Computed values

| crystal | case | functional | remark | result |
|---|---|---|---|---|
| bond scission of adsorbed SiH$_{4}$ that gives SiH$_{3}$* and H* on molybdenum (111) | - | optB88-vdW//rev-vdW-DF2 | the same calculation in rev-vdW-DF2 missed its lab check; it probably has a faster way to split; no saddle was found on the path | barrier along the proposed path, relative to the adsorbed reactant 0.00 eV; apparent activation energy along the proposed path, relative to the reactant in the gas phase -1.29 eV |
| formation of surface-bound Co(Me-amd) and CH$_{3}$NC(CH$_{3}$)NCH$_{2}$ species from adsorbed Co(CH$_{3}$NC(CH$_{3}$)NCH$_{2}$)(Me-amd) on the Co/Si-terminated CoSi(100) facet | Me-amd: N,N'-dimethylacetamidinate | rev-vdW-DF2 | this method missed its lab check; no saddle, and the path may rise further | barrier along the proposed path, relative to the adsorbed reactant 0.43 eV |